DFT results

CsCu3O2 [P-3m1, trigonal] by DFT-PBEsol (remark: without LO-TO splitting) → top optical phonon 626 cm-1
MgCd4ZnS6 [P3m1, trigonal] by TASK → calculated smallest direct gap 3.004 eV
Rh2In3 [P-3m1, trigonal], at 8 GPa by DFT (r2SCAN) → change in volume -5.267 %
SrPb5Te6 [C2/m, monoclinic] by PET-OMat-S (machine-learned potential) → volume 36.0 Å³/atom
Zn8SeTe7 [P-42m, tetragonal] by DFT (r2SCAN) → lowest optical phonon at the zone centre (negative if imaginary) 49.93 cm⁻¹
BeZn3Te3S [Cm, monoclinic] by DFT-PBEsol (remark: without LO-TO splitting) → top optical phonon 502 cm-1
Y2CBr2 [R-3m, rhombohedral] by r2SCAN+D3(BJ) → lowest optical phonon at the zone centre (negative if imaginary) 79.53 cm⁻¹
hafnium zirconate [Cmmm, orthorhombic], at 6 GPa by DFT (r2SCAN) → lattice constant a 6.773 Å, lattice constant b 6.787 Å, lattice constant c 3.216 Å, density 7.497 g/cm³, mean distance to the nearest neighbour 2.066 Å, shortest distance from Hf to its first shell of neighbours 2.054 Å
In5Al2P4As3 [R3m, rhombohedral], ε_biax = +0.8% in the (0001) plane by GFN1-xTB (tight binding) → volume 25.3 Å³/atom
Zn8SSe7 [P3m1, trigonal] by DFT-PBEsol (remark: without LO-TO splitting) → top optical phonon 319 cm-1
Ti2Nb2N3 [C2/m, monoclinic] by DFT (r2SCAN) → density of states within about 0.2 eV of the Fermi level 0.463 states/eV per atom
InAl3P4 [Pmm2, orthorhombic] by DFT (r2SCAN) (remark: without LO-TO splitting) → top optical phonon 443 cm-1
Ga3AlN3As [Pm, monoclinic], ε_biax = +1.2% in the (001) plane by SevenNet-0 (machine-learned potential) (remark: without LO-TO splitting) → top optical phonon 505 cm-1
Cu2SnSiO6 [Pmm2, orthorhombic] by rVV10 (remark: not the ground state) → net moment 0.20 μB/atom
In7N2P5 [R3m] by HISS → calculated band gap 0.00 eV
CdHgZn2Te4 [Amm2, orthorhombic] by Stillinger-Weber (force field) (remark: without LO-TO splitting) → top optical phonon 261 cm-1
BaLaF5 [C2/c, monoclinic] by SevenNet-l3i5 (machine-learned potential) → volume 17.1 Å³/atom
NbCdGa2 [P4/mmm, tetragonal] by DFT (r2SCAN) → density 8.415 g/cm³, mean distance to the nearest neighbour 2.854 Å, lattice constant a 4.189 Å, lattice constant c 3.877 Å, mean distance from the Nb site to its 12 nearest neighbours 2.890 Å
MgCd3O4 [P-43m], +1.5% uniaxial strain along [110], other dimensions held by MACE-MPA-0+D3(BJ) (machine-learned potential) → lowest optical phonon at the zone centre (negative if imaginary) 75.27 cm⁻¹
Ga5AlP4Sb2 [Pmm2, orthorhombic] by DFT (r2SCAN) → energy of formation -0.40 eV/atom
TiNbZn2 [P4/mmm, tetragonal], ε_[100] = +2%, uniaxial by OFR2 → volume 15.3 Å³/atom
Fr2NaGaCl3F3 [Fmm2] by DFT (r2SCAN) → density 4.717 g/cm³, mean distance to the nearest neighbour 2.395 Å, lattice constant a 10.17 Å, lattice constant b 10.30 Å, lattice constant c 9.442 Å, mean distance from F to its nearest neighbour 1.870 Å
MgCd6O7 [Imm2, orthorhombic] by MACE-MPA-0 (machine-learned potential) → shear modulus (Hill average) 20.83 GPa, Young's modulus (Hill average) 58.12 GPa, highest zone-centre vibration of the computed cell 493.4 cm⁻¹, Poisson's ratio (Hill average) 0.395, longitudinal speed of sound in a polycrystal 4.505 km/s, transverse speed of sound in a polycrystal 1.876 km/s
RuSbAs [Pmn2_1, orthorhombic] by DFT-PBEsol → volume 18.7 Å³/atom